{"compound": "PtPdNi₂Si₄", "space_group": "Pm, #6", "method": "BLYP", "mean atomic volume [A^3/atom]": 14.8}
{"compound": "YHf₂Zr", "space_group": "Pmm2, #25", "system": "+2.4% [001] uniaxial strain", "method": "DFT (PBE)", "mean atomic volume [A^3/atom]": 24.9}